First-principles data

GeV4C4Sn (P3m1, no. 156) by r²SCAN => volume 13.5 Å³/atom